Computed values

crystal; system; method; remark; result
amorphous GaZnO_x (Ga/Zn = 2/1); "O atom (bonded to 2 Ga and 1 Zn; to 2 Ga without the defect; 3.61 Å from the defect) at an O vacancy (charge 0; the missing O was bonded to 2 Ga and 1 Zn; nearest metals Ga at 1.5 Å, Ga at 1.6 Å, Zn at 3.3 Å, Ga at 3.3 Å and Ga at 3.5 Å)"; r2SCAN meta-GGA; "such values missed their lab check; a learned potential made the glass"; "C_Q (e²qQ/h) of ¹⁷O 6.19 MHz; EFG asymmetry parameter η 0.39"
amorphous In-Ga oxide (In:Ga = 2:1); O atom (bonded to 4 In at 2.09 to 2.46 Å), defect-free, quenched sample 6; r2SCAN meta-GGA; "such values missed their lab check; a learned potential made the glass"; "C_Q (e²qQ/h) of ¹⁷O -2.81 MHz; EFG asymmetry parameter η 0.81"
amorphous InGaO_x (In/Ga = 1/1); O atom (bonded to 2 In and 1 Ga at 1.86 to 2.06 Å), quenched structure 7, no defects; HSE06 on r2SCAN geometries; "such values missed their lab check; a learned potential made the glass"; C_Q (e²qQ/h) of ¹⁷O 5.66 MHz
amorphous Ga2O3; "O atom (bonded to 3 Ga; 3.83 Å from the defect) at interstitial H (charge -1; as a hydroxyl; nearest metals Ga at 2.4 Å, Ga at 2.4 Å, Ga at 2.5 Å, Ga at 3.0 Å and Ga at 3.2 Å)"; LAK on r2SCAN geometries; "such values missed their lab check; a learned potential made the glass; metals trap two of the electrons"; C_Q (e²qQ/h) of ¹⁷O 5.87 MHz